Calculated properties

We ran PET-MAD-S 1.6 (machine-learned potential) on tetragonal TiCuAl2 in No. 123 and found that its elastic constant C44 is 113.1 GPa, its Poisson's ratio (Hill average) is 0.256, its longitudinal speed of sound in a polycrystal is 6.636 km/s, its transverse speed of sound in a polycrystal is 3.801 km/s and its elastic Debye temperature is 517.0 K.